Simulation summary

Calculations on NiPd3Te2 (Ibam) with DFT-r2SCAN yield a mean Bader charge (Ni) of 0.17 e, a mean Bader charge (Pd) of -0.15 e and a mean Bader charge (Te) of 0.14 e.
Calculations on HfRh4Zn2Al (P4/mmm) with DFT-r2SCAN yield a mean Bader charge (Hf) of 1.74 e, a mean Bader charge (Rh) of -1.10 e, a mean Bader charge (Zn) of 0.36 e and a mean Bader charge (Al) of 1.95 e.